r²SCAN gives diffusion of the Ni self-interstitial along the metastable form of the coincidence interface of Si-terminated NiSi2(111) with N-terminated TiN(111) (matched at 7:12 surface cells, rotated by 10.9°, TiN strained by -2.8% and -2.8%) (remark: this method missed its lab check; an idealized interface; the defect's lowest form includes an antisite, and might come apart; the clean interface may be only metastable) a ΔE_seg (reference: same defect in bulk NiSi₂, negative = segregation favored) of -2.05 eV. transition-state theory with Eckart tunneling on ωB97M-V//ωB97X-D3(BJ) predicts that the gas-phase reaction Ru(C2H5)Cp(CO) + Si(CH3)(OSiH3)3 → Ru(Si(OSiH3)3)(C2H5)(CH3)Cp(CO) (second reactant: a molecular model of a methyl; surface modeled: a low-k organosilicate) (remark: not checked against measurements; another of the model's groups binds in the highest saddle, which may lie too low; part of the path wasn't followed, so the barrier may be higher) has a decadic logarithm of the fraction of reactive collisions in the infinite-pressure limit at 100 °C of -17.4, a decadic logarithm of the fraction of reactive collisions in the infinite-pressure limit at 200 °C of -15.3, a decadic logarithm of the fraction of reactive collisions in the infinite-pressure limit at 300 °C of -14.0 and a decadic logarithm of the fraction of reactive collisions in the infinite-pressure limit at 400 °C of -13.0. transition-state theory on HSE06-D3(BJ)//r²SCAN+rVV10 gives the reaction O-[C3H9Si]* + HfCp(NMe2)3 → O-Hf(C5H5)(NMe2)2* + [C3H9Si]NMe2 (HfCp(NMe2)3 = (cyclopentadienyl)tris(dimethylamido)hafnium) at a full inhibitor layer of (dimethylamino)trimethylsilane (bound by SiMe3(NMe2) + H* → SiC3H9* + C2H7N; 2.8 per nm²), less one molecule per cell, on amorphous SiO₂ with 4.1 OH/nm² (1.45 nm² cell, gas at 10 Pa) (remark: not checked against measurements; one patch of a glass that a learned potential made; the slab has a lower form; with estimated vibrations) a log10 of the site-normalized net reaction rate in s⁻¹ at 150 °C, with competing channels neglected of -28.2, a log10 of the site-normalized net reaction rate in s⁻¹ at 250 °C, with competing channels neglected of -23.5 and a log10 of the site-normalized net reaction rate in s⁻¹ at 350 °C, with competing channels neglected of -20.4. r²SCAN predicts that a Ga atom (bonded to 3 O; to 4 O without the defect; 3.10 Å from the defect) at interstitial H (charge -1; as a hydroxyl; nearest metals Zn at 2.5 Å, In at 2.7 Å, Zn at 2.7 Å, In at 3.0 Å and Ga at 3.1 Å) in non-crystalline In–Ga–Zn oxide with [In]:[Ga]:[Zn] = 2:2:1 (remark: such values missed their lab check; a learned potential made the glass; metals trap two of the electrons, and in HSE06 such forms are almost never as stable as charge +1) has a ⁷¹Ga quadrupole coupling constant (C_Q) of 19.7 MHz and a η_Q of 0.42. scalar-relativistic Hartree-Fock predicts that a system of two uncharged Co atoms in free space (lowest electronic state found, relative to the separate atoms) (remark: not checked against measurements) has an E_int at R = 1.2 Å of 33.29 eV, an E_int at R = 1.3 Å of 23.46 eV, an E_int at R = 1.4 Å of 16.13 eV, an E_int at R = 1.5 Å of 11.40 eV, an E_int at R = 1.6 Å of 8.299 eV and an E_int at R = 1.8 Å of 4.821 eV. r²SCAN-D4//PBE0-D3(BJ) predicts that the gas-phase reaction VH4 → VH3 + H (remark: not checked against measurements) has a bond strength as the dissociation enthalpy at T = 298 K of 178.4 kJ mol⁻¹. PBE0-D3(BJ)//ωB97X-D3(BJ) predicts that the gas-phase abstraction Ru(cymene)(chd) + H → Ru(cyclo[C(CH(CH2)(CH3))CHCHC(CH3)CHCH])(chd) + H2 (chd: 1,3-cyclohexadiene, cymene: p-cymene) (remark: the same calculation in ωB97M-V missed its lab check on transition metals' reaction enthalpies) has a heat of reaction ΔH at 298 K of -7.0 kJ mol⁻¹. rev-vdW-DF2 predicts that the reaction RhCp(CO)2(g) + AlI3(g) + 1/2 H2(g) → RhAl(s) + CpH(g) + 2 CO(g) + 3/2 I2(g) (remark: this method missed its lab check, putting depositions too far uphill) has a reaction energy (electronic) of 1.95 eV, a ΔG at 200 °C with each gas at 1 bar of 0.67 eV, a ΔG at 300 °C with each gas at 1 bar of 0.42 eV and a ΔG at 400 °C with each gas at 1 bar of 0.17 eV.